Simulation summary

[r2SCAN] AgRhF5 [C2/c], neutral vacant F site (Va_F) (site 2 of 3), supercell of 28 atoms: maximum host-atom displacement = 0.296 Å